Computed values

DFT-PBEsol gives La3YAl4S12 (Pm) an ε(0) of 21.